* rammelsbergite (NiAs2) (space group Pnnm, No. 58), (010) face, t_film = 11.5 Å: PBEsol density of states within about 0.2 eV of the Fermi energy 0.481 states/eV per atom
* MgZr (space group R-3m): r2SCAN+rVV10 density of states within about 0.2 eV of the Fermi energy 0.550 states/eV per atom, Fermi-surface average of vF 4.467 10⁵ m/s